| Crystal | Space group | System | Method | Result |
|---|---|---|---|---|
| RbPO3(100) surface | P2_1/c, #14 | 11.9 Å thick layer | MACE-MPA-0 (machine-learned potential) | surface energy per unit area 0.29 J/m² |
| Al4Au3MgCa2 | P-4m2, #115 | neutral hydrogen at an interstitial site (H_i), vs. pure elements, 30 atoms/cell | r2SCAN+D3(BJ) | E_form -0.30 eV |